DFT results

At the PBEsol level, Na3HF2 [Immm] (+1.6% uniaxial strain along [001]) shows a wavenumber of the lowest-lying optical phonon at the Brillouin zone centre (negative if imaginary) of 146.5 cm⁻¹, a relative permittivity ε_r (electronic contribution, averaged over directions) of 2.231 and a static refractive index n(0) averaged over directions of 1.494.